| compound | space group | theory | formation energy [eV/atom] |
|---|---|---|---|
| SrY2Al2Ge2Te3 | Cm | r²SCAN+rVV10 | -1.1 |
| RhGeF6 | P-1 | hybrid DFT (HSE06) | -2.1 |